Simulation summary

According to r2SCAN+D3(BJ), CH2ClI [Pna21] ((001) biaxial strain, ε_∥ = +1%, ε_⊥ = 0) has an electron effective mass of 1.42 m_e. According to PBEsol, YInOSe2 [P4/nmm] has an electron effective mass of 0.16 m_e.